Compound  Case  Method  Remark  Energy upshift ΔE of the fundamental absorption edge [eV]  Hole effective mass from the plasma frequency [m0]  ħω_p [eV]
GaSb (F-43m) with Cd replacing 1.56% of the Ga atoms (2.7×10²⁰ cm⁻³)  ordered neutral dopants, r2SCAN+rVV10 lattice parameters of the pristine host, spin-orbit coupling neglected  DFT (r2SCAN)  the same calculation in HSE06 missed its lab check  0.277  0.312  1.10